Within ωB97M-V/SMD//B3LYP-D4, H3O⁺-mediated Si–N hydrolysis in the SiN_x cluster model SiF3-NHSiH3 in aqueous acid (4 additional explicit water molecules, 1 M etchant, associative mechanism) (remark: this method missed its lab check; no saddle was found, so a constrained structure stands in for it; probably too high, as the hydronium must stay beside the bond) is found to have an electronic energy change from the separated reactants to transition state 3 (Si-N bond dissociation) of -40.5 kJ/mol.

the oxidation of the Zn–S bond in the ZnS cluster model Zn(OH)(H2O)2-SH by Br2 in aqueous solution (multistep oxidation in 1 M etchant with 3 extra explicit solvent waters) was studied in ωB97M-V/SMD//B3LYP-D4 (remark: this method missed its lab check; the vibrations don't confirm a saddle; includes the metal's uptake of water; the metal may hold too few waters), where its TS3 electronic energy referenced to the free reactants (Zn-Br bond-forming step) equals -221.2 kJ/mol.

Within ωB97M-V/SMD//B3LYP-D4, the aqueous H2O2/F⁻ oxidation of the Si-C bond of the cluster SiF3-CH2SiH3, modelling SiC or SiCO (microsolvated by 3 additional waters, 1 M etchant with its components preassociated, oxidation via a stepwise route) (remark: this method missed its lab check; probably too high, as this functional overestimates saddles with a long O-O bond) is found to have an electronic energy of the third transition state relative to the separated reactants (C-O forms, Si-C breaks and O-O breaks) of 31.2 kJ/mol.